At the PET-OMAD-S (machine-learned potential) level, NbGeO4 (I-4m2, #119) shows an incompressibility of 141 GPa.
According to vdW-DF2, MgCdSe2 (P3m1, #156) (in the unit cell of MgZnSe2) has an incompressibility of 61 GPa.
At the r2SCAN level, GaBAs2 (P-4m2, #115) (in the unit cell of AlBAs2) shows an incompressibility of 96 GPa.
According to LDA, CoPtGe2 (P2_1, #4) has an incompressibility of 151 GPa.
At the PBE level, Fe (Fm-3m, #225) (remark: doubtful) shows an incompressibility of 285 GPa. When Fe (α, Im-3m) is measured, the bulk modulus is 170 GPa.
At the r2SCAN+SOC level, WC (Fm-3m) shows an incompressibility of 382 GPa. Experimentally, WC (WC-type (Bh), P-6m2) has a bulk modulus of 384 GPa (given as compressive modulus).
At the PET-OMat-S (machine-learned potential) level, ScFe2 (Fd-3m) shows an incompressibility of 89 GPa.
At the PBEsol level, MnZn3 (Pm-3m, #221) (remark: not the ground state) shows an incompressibility of 103 GPa.
According to r2SCAN, Al4PAs2Sb (P3m1, #156) has an incompressibility of 72 GPa.
At the r2SCAN+rVV10 level, Cu2S (Cmcm, #63) shows an incompressibility of 62 GPa.
According to PBE, ScYTa2O8 (C2, #5) has an incompressibility of 154 GPa.
According to CHGNet 0.3.0 (machine-learned potential), fluorite-type CoSi2 (Fm-3m, #225) has an incompressibility of 163 GPa. Measurements on CoSi2 (Fm-3m) find a bulk modulus of 158 GPa (298 K, 660 Å film on Si(100), from fitted C11 and C12, Brillouin scattering).
According to PET-MAD-S 1.6 (machine-learned potential), Hf2MoCN2 (P3m1, #156) has an incompressibility of 228 GPa.
At the MACE-MPA-0 (machine-learned potential) level, Al6N5Sb (Cm) shows an incompressibility of 96 GPa.
According to r2SCAN, MnCo2Ga (Fm-3m, #225) (in the unit cell of MnCo2Sb) (remark: doubtful) has an incompressibility of 51 GPa.
At the SevenNet-0 (machine-learned potential) level, BaLaZr2O6 (Fm-3m, #225) shows an incompressibility of 146 GPa.
According to BLYP+D3(BJ), Ca2Si (Fm-3m) has an incompressibility of 42 GPa.
At the r2SCAN level, TlAlSb2 (P-4m2, #115) shows an incompressibility of 44 GPa.
According to r2SCAN, tetragonal WO3 (P4/nmm, #129) has an incompressibility of 170 GPa. When WO3 (P21/c) is measured, the bulk modulus is 27 GPa.
According to PBEsol, TiN (Fm-3m, #225) (in the unit cell of HfN) has an incompressibility of 115 GPa. In the lab, unstrained TiN (Fm-3m) shows a bulk modulus of 292 GPa.
According to MACE-MPA-0 (machine-learned potential), GaPO4 (I-4, #82) (in the unit cell of AlPO4) has an incompressibility of 24 GPa.
According to PET-OMat-S (machine-learned potential), CoPdNi2Ge4 (Pm, #6) has an incompressibility of 138 GPa.
According to PET-MAD-S 1.6 (machine-learned potential), Zn3SeTe2 (Imm2) has an incompressibility of 50 GPa.
At the MACE-MPA-0 (machine-learned potential) level, Fe6PtNi (P4/mmm, #123) shows an incompressibility of 199 GPa.